Simulation summary

Formula & Space group & Case & Method & Remark & E_f [eV] \\
\hline
NbBSe & R-3m & neutral Se vacancy, 24-atom cell, from the pure elements & SCAN+rVV10 & doubtful: it includes the strain energy of another functional's geometry & 2.45 \\
Ti2PtAl3 & Cmmm & neutral Al monovacancy (next to 4 Al, 4 Pt and 4 Ti), 36-atom cell, chemical potentials of the pure elements & HSE06 & doubtful: it includes the strain energy of another functional's geometry & 2.33 \\
ZnSiO3 & Pnma & neutral O monovacancy (4-fold site), 40-atom cell, chemical potentials of the pure elements & WC & doubtful: it includes the strain energy of another functional's geometry & 5.67 \\
Zr2NbSi2 & P4/mbm & neutral Zr vacancy, 30-atom cell, from the pure elements & MACE-MPA-0 (machine-learned potential) & - & 4.03 \\
Cs2SrSn2Se4 & C2/m & neutral Se monovacancy (3-fold site), 27-atom cell, chemical potentials of the pure elements & MS0 & doubtful: it includes the strain energy of another functional's geometry & 2.55 \\
Ge2Bi2STe4 & R3m & neutral Te monovacancy (next to 3 Bi), 36-atom cell, chemical potentials of the pure elements & HSE06 & doubtful: it includes the strain energy of another functional's geometry & 1.36 \\
Zn7Se6Te & Imm2 & neutral Se monovacancy (site 1 of 3), 28-atom cell, chemical potentials of the pure elements & MACE-MPA-0 (machine-learned potential) & - & 3.47 \\
Hf3NbAl2C2 & P3m1 & neutral Hf monovacancy (site 3 of 3), 32-atom cell, chemical potentials of the pure elements & PBEsol & - & 6.10 \\
MgCoNi2C & P4/mmm & neutral Ni monovacancy, 30-atom cell, chemical potentials of the pure elements & r²SCAN & doubtful: it includes the strain energy of another functional's geometry & 0.63 \\
FeCoAs4 & P2/m & neutral Co monovacancy, 24-atom cell, chemical potentials of the pure elements & PBEsol & - & 2.43 \\
YRhAu2 & P4/mmm & neutral Rh-on-Au antisite, 32-atom cell, from the pure elements & PBEsol & - & -0.13 \\
Co9B2Ge4 & I-42m & neutral B interstitial, 30-atom cell, chemical potentials of the pure elements & PBEsol & - & 0.49 \\
Hf2PdH2 & I4/mmm & neutral H monovacancy, 25-atom cell, chemical potentials of the pure elements & HSE06 & doubtful: it includes the strain energy of another functional's geometry & 0.62 \\
Zr2Pt3S5Se5 & P3m1 & neutral Se monovacancy (site 5 of 5), 45-atom cell, chemical potentials of the pure elements & r2SCAN+rVV10 & - & 3.44 \\
Y3PtPd2Sn3 & P31m & neutral Pt-on-Pd antisite, 27-atom cell, chemical potentials of the pure elements & r²SCAN & - & -0.66 \\
Ca3La2 & R-3m & neutral Ca interstitial, 35-atom supercell, Ca-rich conditions & r²SCAN & - & 1.86 \\
SnGe11 & P-4m2 & neutral Ge monovacancy (site 1 of 6), 24-atom supercell, Ge-rich conditions & PBEsol & - & 2.49 \\
CaIn6Sn & P4/mmm & neutral Ca monovacancy, 32-atom cell, chemical potentials of the pure elements & LDA & doubtful: it includes the strain energy of another functional's geometry & 2.18 \\
V8GaC4 & P-1 & neutral C monovacancy (site 2 of 2), 26-atom cell, chemical potentials of the pure elements & r²SCAN & - & 2.57 \\
Mg2Cd4S3Se3 & P3m1 & neutral O in an interstitial position, 36-atom cell, chemical potentials of the pure elements & PBEsol & - & -0.51 \\
K2IrF6 & P-3m1 & neutral F interstitial, 27-atom cell, chemical potentials of the pure elements & r²SCAN & - & -0.63 \\
Ti8C4NO3 & R-3m & neutral O monovacancy, 32-atom cell, chemical potentials of the pure elements & PBEsol & - & 4.65 \\
Sr2InSbO6 & P21/c & neutral In-on-Sb antisite, 40-atom cell, from the pure elements & HSE06 & doubtful: it includes the strain energy of another functional's geometry & 5.53 \\
Zr6C3N2 & C2/m & neutral C monovacancy (site 1 of 2), 33-atom cell, chemical potentials of the pure elements & LDA & doubtful: it includes the strain energy of another functional's geometry & 2.72 \\